DFT results

Compound; Symmetry; System; Method; Remark; Formation energy E_f [eV]
rhombohedral Nb7Rh; R-3m; neutral H in an interstitial position, niobium-rich, 32 atoms/cell; r2SCAN+SOC; doubtful: it includes the strain energy of another functional's geometry; -0.21
InGa7P8; Amm2; neutral P vacancy (site 3 of 4), 32-atom cell, from the pure elements; MS1; doubtful: it includes the strain energy of another functional's geometry; 3.72
Ga7P2AsSb4; R3m; neutral P vacancy (site 2 of 2), 42-atom cell, from the pure elements; LDA; doubtful: it includes the strain energy of another functional's geometry; 2.37
trigonal IrAgCu2Al4; P3m1; neutral Ag monovacancy, 32 atoms per supercell, pure elements as reference; HSE; doubtful: it includes the strain energy of another functional's geometry; 0.12
orthorhombic ordered Si0.5Ge0.125Sn0.375; Pmm2; neutral Ge monovacancy, 32 atoms per supercell, pure elements as reference; HSE; doubtful: it includes the strain energy of another functional's geometry; 2.28
tetragonal ordered Ga0.8Al0.2P0.8As0.2; I-4m2; neutral Al antisite on the P site (next to 2 Al and 2 Ga), 50 atoms per supercell, pure elements as reference; HSE; doubtful: it includes the strain energy of another functional's geometry; 4.13
BaCaRh2Ge2; P4mm; neutral Ge-on-Rh antisite, 24-atom cell, from the pure elements; GGA-PBEsol; -; 1.77
tetragonal ScTi2PtN; I4/mcm; neutral Ti monovacancy, 30 atoms per supercell, pure elements as reference; r²SCAN; -; 3.58
triclinic In6AlAs5Sb2; P1; neutral As monovacancy (site 5 of 5), 28 atoms per supercell, pure elements as reference; HSE; doubtful: it includes the strain energy of another functional's geometry; 2.77
rhombohedral SrCa2Zn2Si2; R-3m; neutral Ca self-interstitial, 28 atoms per supercell, pure elements as reference; HSE; doubtful: it includes the strain energy of another functional's geometry; 2.06
orthorhombic Nb3AlC; Cmcm; neutral Al antisite on the Nb site (15-fold site), 30 atoms per supercell, pure elements as reference; HSE; doubtful: it includes the strain energy of another functional's geometry; 1.56
rhombohedral LaF2I; R-3m; neutral La monovacancy, 32 atoms per supercell, pure elements as reference; rVV10; -; 9.89
monoclinic Mg5Sn2; C2/c; neutral Sn monovacancy, magnesium-rich, 28 atoms/cell; r²SCAN; -; 1.05
trigonal LiTl2GaF6; P-3m1; neutral Ga antisite on the Tl site, 30 atoms per supercell, pure elements as reference; GGA-PBEsol; -; 0.69
orthorhombic FePt6Ni5; Cmmm; neutral Pt monovacancy (next to 2 Fe, 6 Ni and 4 Pt), 36 atoms per supercell, pure elements as reference; HSE; doubtful: it includes the strain energy of another functional's geometry; 1.81
rhombohedral Y8PSe4S3; R-3m; neutral Se monovacancy (site 2 of 2), 32 atoms per supercell, pure elements as reference; MACE-MPA-0 (machine-learned potential); -; 3.84